DFT results

[r2SCAN+rVV10] cluster of 6 Sb atoms on adsorbate-free Si(100) in the p(2×2) buckled-dimer reconstruction, lowest heaped or upright form: d_min(Sb-Sb) in the cluster = 2.85 angstrom, nearest-neighbor distance to a surface Si atom = 2.56 angstrom, Hirshfeld net spin population N↑ − N↓ of the cluster = 0.0 μB, cluster–support adhesion energy, E_adh (gas-phase cluster fixed in the adsorbed geometry as reference, positive for binding) = 10.22 eV